Simulation summary

GGA-PBEsol gives WNi3Zn2 (P4/mmm) a lowest zone-centre optic mode frequency (negative when imaginary) of 95.58 1/cm.

GGA-PBEsol gives HfPtNiIn intermetallic (F-43m) a lowest zone-centre optic mode frequency (negative when imaginary) of 74.04 1/cm.